[phonons at Γ and the response to a field (r2SCAN)] Ag2ZnSiTe4 (I-4), temperature: 600, bands: hse06, carriers: holes, doping: 19: static dielectric constant ε_s (AMSET input) = 11.3, effective polar phonon energy = 21 meV
[phonons at Γ and the response to a field (r2SCAN+rVV10)] Hf2KS6Sb (C2/m), temperature: 600, bands: hse06, carriers: electrons, doping: 21: static dielectric constant ε_s (AMSET input) = 21.1, effective polar phonon energy = 32 meV
[phonons at Γ and the response to a field (r2SCAN+rVV10)] CsNaSb2Sn2 (P3m1), temperature: 600, bands: hse06, carriers: electrons, doping: 19: static dielectric constant ε_s (AMSET input) = 14.2, effective polar phonon energy = 14 meV
[phonons at Γ and the response to a field (r2SCAN)] Ag3Cu3P2S8 (P1): static dielectric constant ε_s (AMSET input) = 9.6, effective polar phonon energy = 27 meV
[phonons at Γ and the response to a field (r2SCAN+rVV10)] Cu3TaTe4 (P-43m), temperature: 900, bands: hse06, carriers: electrons, doping: 19: static dielectric constant ε_s (AMSET input) = 9.2, effective polar phonon energy = 17 meV
[phonons at Γ and the response to a field (r2SCAN+rVV10)] BiSbTe3 (R3m), temperature: 600, bands: hse06, carriers: holes, doping: 19: static dielectric constant ε_s (AMSET input) = 104.4, effective polar phonon energy = 17 meV
[phonons at Γ and the response to a field (r2SCAN+rVV10)] AgInTe2 (I-42d): static dielectric constant ε_s (AMSET input) = 12.1, effective polar phonon energy = 20 meV
[phonons at Γ and the response to a field (r2SCAN+rVV10)] Br5Ca4Sb (I4_1/amd), temperature: 300, bands: hse06, carriers: holes, doping: 19: static dielectric constant ε_s (AMSET input) = 8.9, effective polar phonon energy = 25 meV
[phonons at Γ and the response to a field (r2SCAN+rVV10)] Ge3Pt4SiTe4 (R3), temperature: 300, bands: hse06, carriers: holes, doping: 19: static dielectric constant ε_s (AMSET input) = 30.6, effective polar phonon energy = 26 meV
[phonons at Γ and the response to a field (r2SCAN+rVV10)] CaPbSe3Sn (P3m1), temperature: 600, bands: hse06, carriers: electrons, doping: 19: static dielectric constant ε_s (AMSET input) = 72.9, effective polar phonon energy = 20 meV
[phonons at Γ and the response to a field (r2SCAN)] BaPTe3 (P2_1/c), temperature: 900, bands: hse06, carriers: holes, doping: 19: static dielectric constant ε_s (AMSET input) = 11.4, effective polar phonon energy = 12 meV
[phonons at Γ and the response to a field (r2SCAN)] CdSb2 (Pna21), temperature: 900, bands: hse06, carriers: electrons, doping: 19: static dielectric constant ε_s (AMSET input) = 13.6, effective polar phonon energy = 13 meV